Computed values

Formula & Space group & Theory & Result \\
\hline
lithium azide & R-3m & HSE06, on r2SCAN's cells & dE_g/d(ln V) (HSE06) 2.34 eV; dE_g/dP (HSE06) -62.3 meV per GPa \\
CrSi2O5 & Imma & r2SCAN+U & average volume per atom 14.0 Å3/atom \\
LuCuOTe & P4/nmm & r2SCAN+rVV10 & average volume per atom 17.7 Å3/atom \\
lithium antimonate & R3c & r2SCAN & net magnetization 0.00 μB/atom \\
Rb4GeO4 & P21/c & r2SCAN & calculated density 4.24 g cm⁻³; formation energy ΔE_cp relative to the most competing phases -56 meV atom⁻¹; atomization energy per atom 3.79 eV/atom \\
Fe2MnSn & Cmcm & PBE & ΔH_f 0.08 eV/atom \\
NaLaMgSb2 & P3m1 & r2SCAN & average volume per atom 30.8 Å3/atom \\
Fe3O2Br5 & C2/m & r2SCAN+U+rVV10 & calculated density 3.61 g cm⁻³ \\